Calculated properties

PdSiS3 (C2/m) (-0.75% uniaxial strain along [010]) was studied in rVV10, where its lowest optical phonon at the zone centre (negative if imaginary) equals 52.86 cm⁻¹. Within PET-OMat-S (machine-learned potential), AgCuTlInS4 (I-4) is found to have a lowest optical phonon at the zone centre (negative if imaginary) of 41.26 cm⁻¹. Within DFT-PBEsol, Fr2NbSeBr5 (I4mm) is found to have a lowest optical phonon at the zone centre (negative if imaginary) of 34.70 cm⁻¹, a mean electronic relative permittivity of 4.264 and a long-wavelength refractive index (mean over directions) of 2.065. Within DFT-r2SCAN, TaGe2 (I4/mmm) is found to have a lowest optical phonon at the zone centre (negative if imaginary) of 163.5 cm⁻¹.